Computed values

Q: What does r²SCAN give for interstitial H in a-InGaZnO₄ cooled at a rate of 3 K ps⁻¹ (mean over O sites coordinated by 3 In and 1 Zn) (remark: a learned potential made the glass; not checked against measurements)?
A: The energy relative to the mean O site, charge state +1 is 0.04 eV.

Q: What does r²SCAN give for V_O defect in amorphous In-Ga-Zn oxide, In/Ga/Zn = 3/2/1 (arithmetic mean over O sites with 4-fold coordination by In) (remark: a learned potential made the glass; not checked against measurements)?
A: The energy relative to the mean O site, charge state +2 is 0.01 eV.

Q: What does r²SCAN give for V_O defect in amorphous In-Ga-Zn oxide, In/Ga/Zn = 1/1/2 (mean value for oxygen positions surrounded by 1 In, 1 Ga and 2 Zn) (remark: a learned potential made the glass; not checked against measurements)?
A: The energy relative to the mean O site, charge state +2 is -0.02 eV.